Computed values

We ran DFT (r2SCAN) on Ca2CuIn intermetallic (Amm2, orthorhombic) and found that its volume per atom is 26.4 Å^3/atom.